Computed values

monoclinic YLuO4 (C2/m, monoclinic) was studied in r2SCAN meta-GGA, where its Y–neighbour distance averaged over the 7 closest atoms equals 2.320 Å and its Lu–neighbour distance averaged over the 7 closest atoms equals 2.285 Å.
Ca3YSc2Pt6 (C2) was studied in r2SCAN meta-GGA, where its Y–neighbour distance averaged over the 7 closest atoms equals 2.979 Å and its Sc–neighbour distance averaged over the 7 closest atoms equals 2.895 Å.